{"formula": "a-SiO2 with 4.1 surface OH sites per nm²", "case": "band of the Si-O stretch of O bonded to Hf and Si (mixed with the bend of OH bonded to Hf and Si; Si-O stretch of OH bonded to Si; the lower in wavenumber of 2 such; one mode per cell) at the reacting site before the step O-H* + (O)2HfCl2* → (O)3HfCl* + HCl (earlier: HfCl4 binds at O-H and loses Cl as HCl, then the grafted group loses Cl as HCl to another O-H), 1.5 nm² cell", "xc": "rev-vdW-DF2", "remark": "such values missed their lab check in r2SCAN+rVV10; one small patch, and a learned potential made the glass", "vibrational frequency in the harmonic approximation [cm^-1]": 986}